InGaZnO4 (R3m) with Nb on 6.25% of the In sites (7.7×10²⁰ cm⁻³), crystal with Ga and Zn in separate layers, periodic array of neutral dopants, at the undoped r2SCAN lattice, site symmetry 3m, no spin-orbit coupling by TASK on r²SCAN geometries (remark: not checked against measurements; another form is close in energy, and other methods may prefer it; dopant states pin the Fermi level, so the carrier count is an estimate) => calculated mean energy of the majority-spin Nb d level in the gap (above the valence band edge) 2.60 eV, calculated bottom of the majority-spin Nb d level in the gap (above the valence band edge) 2.52 eV, calculated top of the majority-spin Nb d level in the gap (above the valence band edge) 2.75 eV, filling of the majority-spin Nb d level in the gap 100 %, share on Nb of the majority-spin Nb d level in the gap 77 %